r2SCAN+rVV10 run on Cu3GaTe4 (space group I-42m, tetragonal) finished: bulk modulus = 62 GPa
r2SCAN+U run on Ni2O3 (space group P2_1/m, monoclinic) finished: bulk modulus = 125 GPa
r2SCAN+rVV10 run on NaLi2In3Se3S3 (space group I2_12_12_1, orthorhombic) finished: bulk modulus = 37 GPa
r2SCAN+rVV10 run on Ge2SeS (space group P21/m) finished: bulk modulus = 30 GPa
r2SCAN+rVV10 run on HfW2O8 (space group Cmmm, orthorhombic) finished: bulk modulus = 173 GPa; vs expt.: HfW2O8 (α, P213): bulk modulus = 69 GPa (298 K)
DFT-r2SCAN run on Be3As2 (space group P42/nmc) finished: bulk modulus = 83 GPa
DFT-r2SCAN run on MgZnS2 (space group I-42d) finished: bulk modulus = 68 GPa
DFT-r2SCAN run on ZrO2 (space group P42/nmc) finished: bulk modulus = 188 GPa; vs expt.: ZrO2 (ZrO2 type, 7-coordinated, P21/c): bulk modulus = 210 GPa